First-principles data

SrNiN (space group Pnma), double counting: following, bands: pbesol, kelvin: 600 by PBEsol+DMFT at 600 K, paramagnetic -> band gap of the paramagnetic state from DMFT 0.0 eV, DMFT electronic specific heat coefficient per formula unit 6.0 mJ/(mol K²), largest PM-state long-lived site magnetic moment along one axis calculated with DMFT 0.23 Bohr magnetons, largest DMFT instantaneous on-site magnetic moment (z component) 1.03 Bohr magnetons